Relaxed structures from a DFT study of the gas-phase oxidative addition RhCl3 + SiHCl3 → RhH(SiCl3)Cl3

They can include metastable forms and fragments. Learned potentials proposed many of the starting structures.

The reactants' complex (6 Cl, 1 H, 1 Rh and 1 Si atoms, singlet), relaxed in ωB97X-D3(BJ):
9
pbc="F F F"
Rh 0.469 0.764 -1.094
Cl 1.729 0.24 -2.821
Cl -1.245 -0.527 -1.628
Cl -0.288 2.601 -2.042
Cl -0.667 1.265 1.132
Si -0.26 -0.72 1.504
H -1.39 -1.579 1.171
Cl 1.387 -1.133 0.338
Cl 0.265 -0.91 3.438
